| formula | space group | experiment | theory | bulk modulus [GPa] |
|---|---|---|---|---|
| WAlB MAB phase | - | - | DFT (r2SCAN) | 245 |
| Cd1 Cr1 In1 S4 | Imma, no. 74 | - | DFT (r2SCAN) | 79 |
| Hg3 S2 Te1 | C2, no. 5 | - | r2SCAN+rVV10 | 23 |
| AlB2-type HfB2 | P6/mmm, no. 191 | bulk modulus = 222 GPa | DFT (r2SCAN) | 257 |
| Y4GeS3 | Cmmm | - | DFT (r2SCAN) | 87 |
| La2 N2 S1 | C2/c, no. 15 | - | DFT (r2SCAN) | 91 |
| TlV5Se8 | Cm | - | DFT (r2SCAN) | 56 |
| Cs1 Hg1 Sc1 Te3 | Cmcm, no. 63 | - | r2SCAN+rVV10 | 24 |
| Al1 B8 Nb3 | P6/mmm, no. 191 | - | DFT (r2SCAN) | 255 |
| As2 Co1 Zr6 | P-62m, no. 189 | - | DFT (r2SCAN) | 131 |
| CuGaGeTe4 | I-4 | - | r2SCAN+rVV10 | 40 |
| FeB-type MnB | - | - | DFT (r2SCAN) | 271 |